* crystalline Si₃Ge (P-4m2) with 7.5×10²⁰ cm⁻³ of In impurities at 6.25% Ge-site occupancy, ordered alloy, periodic array of neutral dopants, at the undoped r2SCAN lattice, no spin-orbit coupling: LAK on r2SCAN geometries (remark: not checked against measurements) dopant scattering potential for holes (rms matrix element times cell volume, between states 0.57 Å⁻¹ apart and 0.32 eV from the band edge) 150 eV Å³